When tetragonal Zn2AcGeSi (P4/nmm) is calculated with r²SCAN+rVV10, the bulk modulus is 79 GPa.
When orthorhombic Pt2ScSi (Cmcm) is calculated with r2SCAN, the bulk modulus is 189 GPa.
When CsAl(CO3)2 (R-3c) is calculated with r2SCAN, the bulk modulus is 65 GPa.
When orthorhombic VB4 (Pnnm) is calculated with r2SCAN, the bulk modulus is 231 GPa.
When BaPbAs (P4/nmm) is calculated with r2SCAN, the bulk modulus is 34 GPa.
When AuBeAl (F-43m) is calculated with r2SCAN, the bulk modulus is 116 GPa.
When monoclinic In2AgLiPo4 (Pc) is calculated with r²SCAN+rVV10, the bulk modulus is 29 GPa.
We ran r2SCAN on B2 RuV (Pm-3m) (non-spin-polarized) and found that its bulk modulus is 272 GPa.